Calculated properties

Crystal	Symmetry	Functional	Average volume per atom [Å³ per atom]
V5Cr	Cmmm	revTPSS	12.7
NOCl	P21/c	optB86b-vdW	18.8
Li2Tl2GeTe4	Fmm2	r²SCAN+rVV10	29.1
Tb2PbTe	R-3m	HSE06	30.6